Computed values

According to HSE06, a defect pair of a Si-for-La substitution and an Y-for-La substitution in A-type lanthanum oxide (charge 0, spin 1/2, about Cs symmetry, nucleus: La with 7 O at 2.39 to 2.88 Å, 3.69 Å from the atom with the most spin, mean of 2 alike) (remark: this charge is never the stable one; the isotropic part lacks core polarization) has an eigenvalue of the ¹³⁹La hyperfine interaction tensor with the smallest absolute value of 17.2 MHz, an intermediate-magnitude principal value of the ¹³⁹La hyperfine tensor of 18.3 MHz and an eigenvalue of the ¹³⁹La hyperfine interaction tensor with the largest absolute value of 46.6 MHz.